Computed values

[GGA-PBE] Mn-Fe-Ni compound Mn2FeNi (P4/mmm), (100) in-plane biaxial strain of -0.75%: average DOS within approximately ±0.2 eV of the Fermi level = 0.955 states/eV per atom, avg. Fermi velocity v_F = 2.399 10⁵ m/s, electron spin polarization in an energy window around E_F = 26.42 %, maximum local spin moment = 2.739 μB